First-principles data

rev-vdW-DF2 predicts that SiCl2OH adsorbed on Si-terminated Mo3Si(110) precovered with 11.8 O per nm² (surface cell area 1.35 nm²) (remark: the surface itself rearranges; the layer rearranges into a lower form than its reference) has a net Bader charge on the adsorbate of -0.23 e, a work function change on adsorption of -0.36 eV and a highest harmonic wavenumber of the adsorbate of 3711 cm-1.
r2SCAN on HSE06 geometries predicts that vanadium (V, which isn't a vacancy) on Ti's site in tetragonal SrTiO3 (space group I4/mcm) (charge 0, spin 1/2, about C1 symmetry, nucleus: O with 2 Ti at 1.90 to 2.00 Å and 2 Sr at 2.69 to 2.72 Å, 4.29 Å from the atom with the most spin, mean of 2 alike) (remark: some of the distortion may be the host's own) has a quadrupole coupling eQVzz/h of ¹⁷O of -0.94 MHz and a net spin on the atom (in its Voronoi cell) of 0.003 electrons.
HSE predicts that Ba on Mo's site in 2H-MoSe2 (space group P63/mmc) (remark: not converged with the cell's size) has a transition level above valence band (0/-1) of 0.28 eV and a transition level below conduction band (0/-1) of 1.13 eV.
optB88-vdW//rev-vdW-DF2 gives the reaction Ni(iPr-dad)2(g) + 24 N2O(g) → Ni(s) + 12 CO2(g) + 4 HCN(g) + 14 H2(g) + 24 N2(g) (iPr-dad: 1,4-diisopropyl-1,4-diazabutadiene) (remark: this method missed its lab check, putting depositions too far uphill) an electronic reaction energy of -46.49 eV, a reaction free energy with each gas at 1 bar (200 °C) of -70.16 eV, a reaction free energy with each gas at 1 bar (300 °C) of -74.24 eV and a reaction free energy with each gas at 1 bar (400 °C) of -78.38 eV.
HSE predicts that Cl on O's site next to N on O's site in α-Al2O3 (space group R-3c) (in its lowest form at each charge) (remark: not checked against measurements) has a relaxation volume (charge 0) of 13.8 Å³, a slope of the formation energy with tensile biaxial strain in the (001) plane (charge 0) of -349 meV/%, a slope of the formation energy with tensile strain under uniaxial stress along [100] (charge 0, minimum over orientations) of -137 meV/% and a slope of the formation energy with tensile strain under uniaxial stress along [100] (charge 0, maximum over orientations) of -105 meV/%.
r2SCAN+rVV10 with HSE06 band edges gives an Ag interstitial defect in γ-indium(II) selenide (space group R3m, #160) (under the most favourable growth conditions for the dopant, Δμ_Ag = 0 eV relative to the elemental phase) (remark: a lower state may be missing; not checked against measurements) a formation energy with Fermi level at valence band top (charge +1) of 0.21 eV, a formation energy with Fermi level at valence band top (charge -1) of 2.98 eV and a formation energy with Fermi level in mid gap of 0.79 eV.
PBEsol at r2SCAN's lattice gives a defect pair of B at the Ga position and a missing Ga atom in wurtzite gallium(III) nitride (space group P63mc, #186) (defect charge -1, C1 point symmetry) a mean distance from B to 2 N neighbours (for the defect's B) of 1.613 Å.
GGA-PBEsol predicts that antipolar o-HfO2 (Pbca) with 6.25% of cation sites occupied by Al and 6.25% by Ta (epitaxial constraint: polar phase (001), biaxial strain -2%, orientation of lowest energy for this phase, 1 SQS, Hf28Al2Ta2O64) (remark: not checked against measurements) has a shortest edge of the pseudocubic cell of 4.881 Å, a middle edge of the pseudocubic cell of 5.125 Å and a longest edge of the pseudocubic cell of 5.189 Å.
r²SCAN gives 1.56 at.% O-substituted Si (Fd-3m, impurity density 7.7×10²⁰ cm⁻³) (periodic doping, neutral dopants in a C_2v configuration, cell held at the pristine r2SCAN size and shape, no spin-orbit interaction) (remark: not checked against measurements) a band velocity relative to the undoped band's (corrected for the array's band folding, conduction band, at the level that one electron per dopant would reach) of 0.94, a spectral weight kept by the unfolded band (conduction band, at the level that one electron per dopant would reach) of 77 %, a share of the band on O (conduction band, at the level that one electron per dopant would reach) of 1.2 % and a share of the band on the replaced atom before doping (conduction band, at the level that one electron per dopant would reach) of 1.6 %.
RPBE predicts that H diffusion along the Σ11 (332)[1-10] symmetric tilt grain boundary in bcc Mo (remark: the same calculation in r2SCAN missed its lab check) has an activation energy including any defect formation (along [1-10]) of 0.71 eV, an activation energy including any defect formation (along [11-3]) of 0.24 eV, an activation energy in the easiest direction minus the bulk's of 0.09 eV and an activation energy in the easiest direction minus the bulk's, plus the segregation energy of -0.68 eV.
r²SCAN predicts that an O atom (bonded to 3 Ga; 3.42 Å from the defect) at interstitial H (charge -1; as a hydroxyl; nearest metals Zn at 2.4 Å, In at 2.5 Å, In at 2.5 Å, Ga at 2.7 Å and Ga at 2.7 Å) in amorphous oxide with a metal composition of In:Ga:Zn = 2:3:1 (remark: such values missed their lab check; a learned potential made the glass; metals trap two of the electrons, and in HSE06 such forms are almost never as stable as charge +1) has a quadrupole coupling C_Q of ¹⁷O of 6.23 MHz and a field-gradient asymmetry η of 0.26.
r²SCAN predicts that a perfect crystal of hcp Ru (ideal tension perpendicular to (10-15), 0 K, in-plane lattice held, zero shear strain, minimum-size cell with no slip freedom) (remark: not checked against measurements) has an ideal tensile strength (the highest normal stress) of 43.7 GPa.
r2SCAN-D4/SMD//B3LYP-D4 predicts that Sc-O bond scission in Sc(OH)2(H2O)-OSi(OH)3 (Sc silicate cluster model) by H2O2 in water without O-O bond cleavage (3 additional explicit waters, etchant concentration 1 mol/L, via initial coordination of the entering group to the metal) (remark: this method missed its lab check; includes the metal's uptake of water; the metal may hold too few waters; forms with a further bridge, which can be much lower, were left out) has a Gibbs energy of the reactant complex relative to the separated reactants (25 °C) of -59.3 kJ/mol, a Gibbs energy of the first transition state relative to the separated reactants (Sc-O forms, 25 °C) of -25.3 kJ/mol, a Gibbs energy of the first intermediate relative to the separated reactants (with the bond whole and a new group other than water on the metal, 25 °C) of -46.4 kJ/mol, a Gibbs energy of the second transition state relative to the separated reactants (2 H transfers, 25 °C) of -40.3 kJ/mol, a Gibbs energy of the second intermediate relative to the separated reactants (with the bond whole and a new group other than water on the metal, 25 °C) of -66.5 kJ/mol and a Gibbs energy of the third transition state relative to the separated reactants (2 H transfers, 25 °C) of -44.3 kJ/mol.
GGA-PBEsol predicts that a 5-atom Fe cluster on bare wurtzite ZnO(10-10) (lowest form found, unreacted with the surface) (remark: the same calculation in r2SCAN+rVV10 missed its lab check) has a binding energy per atom against isolated adatoms (positive if bound) of 1.35 eV, an energy to detach one atom as an isolated adatom of 2.00 eV, an energy per atom relative to the bulk metal of 1.74 eV and a binding energy per atom against free atoms (positive if bound) of 3.91 eV.
r²SCAN gives Cl on O's site in amorphous In-Zn oxide (In:Zn = 1:3) (at an O site originally bonded to Zn at 2.02 Å, In at 2.11 Å, In at 2.11 Å, In at 2.45 Å) (remark: a learned potential made the glass; not checked against measurements; one site in one model) a Fermi level, counted upwards from the conduction band minimum, at which the ion takes two electrons and parts into a neutral O vacancy and a distant ion (charge +1) of 0.88 eV.
r2SCAN+rVV10 gives the band of the rock of CH2 bonded to C and N (mixed with the rock of CH3 bonded to C; the lower in wavenumber of 2 such; 2 modes per cell) at the reacting site before the step O-SiH2(NEt2)* + H2O → O-SiH2(OH)* + HNEt2 (earlier: SiH2(NEt2)2 binds at O-H and loses NEt2 as HNEt2) on amorphous InGaZnO4 surface carrying 6.9 × 10¹⁴ OH/cm² (cell area 1.2 nm²) (remark: not checked against measurements; one small patch, and a learned potential made the glass) an infrared intensity (per cell, field normal to the surface) of 1.9 km/mol.
HSE06 at r2SCAN's lattice predicts that a defect pair of C at the O position and Mg at the Zr position in baddeleyite (zirconium oxide) (defect charge -2, O site with CN = 3, C1 point symmetry) has a bond length C-O (at the defect) of 1.514 Å.
CCSD(T)//ωB97X-D3(BJ) predicts that the gas-phase dissociation SiPhCl3 → SiPhCl2 + Cl (remark: not checked against measurements) has a bond dissociation energy at 0 K of 4.74 eV.
r²SCAN gives an O atom (bonded to 2 Ga and 1 Zn; 2.40 Å from the defect) at interstitial H (charge -1; as H on metal; nearest metals Ga at 1.6 Å, Ga at 2.5 Å, Zn at 2.6 Å, Ga at 2.9 Å and Ga at 3.1 Å) in amorphous Ga-Zn oxide (Ga:Zn = 2:1) (remark: not checked against measurements; a learned potential made the glass; usually not the lowest form at this charge; without the cell's charged background, about 0.2 eV higher per unit of positive charge; with the core hole its sign may differ) an initial-state O 1s binding-energy shift (relative to its element's mean in the defect-free film) of -0.11 eV and an initial-state O 1s binding-energy shift (relative to the same atom without the defect) of -0.21 eV.
LAK on r2SCAN geometries gives a Ga atom (neighbours O at 1.81, 1.83, 1.86 and 1.94 Å; nearest metal Zn at 3.17 Å; 5.26 Å from the defect) at an O vacancy holding one H (charge 0; as H on metal; the missing O was bonded to 1 Ga and 3 Zn; nearest metals Zn at 1.8 Å, Zn at 2.0 Å, Ga at 2.2 Å, Zn at 2.5 Å and Zn at 3.2 Å) in amorphous In-Ga-Zn oxide (In:Ga:Zn = 1:3:6) (remark: not checked against measurements; a learned potential made the glass; the isotropic part lacks core polarization; this form is never the stable one in HSE06) an isotropic ⁶⁹Ga hyperfine coupling of 143 MHz, a principal ⁶⁹Ga hyperfine value (smallest in size) of 135 MHz, a principal ⁶⁹Ga hyperfine value (middle in size) of 135 MHz and a principal ⁶⁹Ga hyperfine value (largest in size) of 159 MHz.
rev-vdW-DF2 gives the reaction Ni(CH2CHCH2)(Cp)* + H* → Ni(Cp)* + CH3CHCH2* on Al-terminated Ni2Al3(10-11) (remark: this method puts whole depositions too far uphill) a reaction energy (each species adsorbed separately) of -3.42 eV.
optB88-vdW//rev-vdW-DF2 predicts that the surface step Rh(acac)3* → Rh(acac)2* + acac* on a slab of Rh(211) carrying 0.6 preadsorbed CH3 per nm² (1.78 nm² cell, acac: acetylacetonate) (remark: the same calculation in rev-vdW-DF2 missed its lab check on clean surfaces' barriers; DFT didn't follow the whole path; the clean surface's value is doubtful) has an energy of the transition state less that on the clean surface, both relative to the gas of -0.15 eV.
HSE06 on r2SCAN geometries predicts that a Ga atom (bonded to 4 O and 1 H; to 5 O without the defect; 1.98 Å from the defect) at an O vacancy with one H 2.4 Å away (charge -1; as H on metal; the missing O was bonded to 3 Ga; the metals nearest to the vacant site are Ga at 1.4 Å, Zn at 2.0 Å, Ga at 2.3 Å, Zn at 3.0 Å and Ga at 3.2 Å) in amorphous oxide with a metal composition of In:Ga:Zn = 1:2:1 (remark: such values missed their lab check; a learned potential made the glass; metals trap two of the electrons, and in HSE06 such forms are almost never as stable as charge +1) has a quadrupole coupling C_Q of ⁷¹Ga of -21.4 MHz.
one-shot HSE06 on r2SCAN+rVV10 orbitals and geometries predicts that an unsupported (011) nanosheet comprising 8 cationic layers of antipolar Pbca-HfO2 (Miller indices referred to a 10.0 × 5.2 × 5.0 Å cell, 6 H2O adsorbed per 72 Å² surface cell on each side) (remark: this method missed its lab check; some molecules are loosely bound and turn easily; sensitive to the arrangement of H; the k-mesh can miss a band edge) has an ionisation energy (from the bulk band edge, mean of both faces) of 6.92 eV.